First-principles data

HfZr2 (space group P-62m)
functional: DFT (r2SCAN)
unscreened Drude ħω_p: 3.74 eV
energy of the lowest plasmon mode: 9.69 eV
negative of the ratio of the real to the imaginary part of the permittivity at 633 nm: 0.05
fraction of incident sunlight absorbed by an opaque specimen: 39 %
visible light transmission (VLT) through a 10 nm film: 15 %
hyperbolic window width: 0.00 eV

Sc2Rh6P (space group Fm-3m)
functional: DFT (r2SCAN)
mean Bader basin volume V_Bader of Sc: 10.3 Å^3
mean Bader basin volume V_Bader of Rh: 17.7 Å^3
mean Bader basin volume V_Bader of P: 10.2 Å^3